Q: What does DD-PBE0 on HSE06 geometries give for a vacancy on the oxygen sublattice complexed with yttrium replacing lanthanum in A-lanthana (charge -1, spin 1/2, on the O site with 6 La at a mean 2.73 Å, about C1 symmetry, nucleus: La with 7 O at 2.36 to 2.84 Å, with the most spin) (remark: this charge is never the stable one; the defect's images may have set the spin's place; the isotropic part lacks core polarization)?
A: The isotropic ¹³⁹La hyperfine coupling a is -8.64 MHz and the axial ¹³⁹La hyperfine coupling b (A∥ = a + 2b) is 4.86 MHz.